With r²SCAN with half a core hole, we obtain for an O atom (neighbours Ga at 1.92 Å (which has 6 O), In at 2.03 Å (4 O), In at 2.20 Å (6 O); 3.03 Å from the defect) at an O vacancy (charge 0; the missing O was bonded to 1 In and 2 Ga; nearest metals In at 1.3 Å, Ga at 1.6 Å, In at 3.5 Å, Ga at 3.5 Å and Ga at 3.5 Å) in amorphous In-Ga mixed oxide with a molar In-to-Ga ratio of 1:1 (broadened by 1 eV, energy scale aligned to the experimental peak of ZnO) (remark: such values missed their lab check; a learned potential made the glass; includes a lasting rearrangement of the glass) an oxygen K-edge photoabsorption onset (defined by σ reaching 0.25 Mb) of 530.53 eV, an E_centroid (O K-edge XAS, 528–548 eV) of 538.64 eV, an O K-edge XAS peak position (1st of 2 peaks) of 534.0 eV and an O K-edge absorption peak energy (2nd of 2 peaks) of 540.6 eV.
With r²SCAN with half a core hole, we obtain for an O atom (neighbours Ga at 1.82 Å (which has 4 O), In at 2.11 Å (5 O), In at 2.12 Å (6 O); 2.75 Å from the defect) at an O vacancy (charge +2; the missing O was bonded to 1 In and 2 Ga; nearest metals In at 2.2 Å, Ga at 2.4 Å, Ga at 3.2 Å, In at 3.7 Å and Ga at 3.8 Å) in amorphous oxide with a metal composition of In:Ga:Zn = 3:2:1 (broadened by 1 eV, energy scale aligned to the experimental peak of ZnO) (remark: such values missed their lab check; a learned potential made the glass) an oxygen K-edge photoabsorption onset (defined by σ reaching 0.25 Mb) of 531.82 eV, an E_centroid (O K-edge XAS, 528–548 eV) of 538.71 eV, an O K-edge XAS peak position (1st of 3 peaks) of 534.2 eV, an O K-edge absorption peak energy (2nd of 3 peaks) of 535.9 eV and an O K-edge absorption peak energy (3rd of 3 peaks) of 541.0 eV.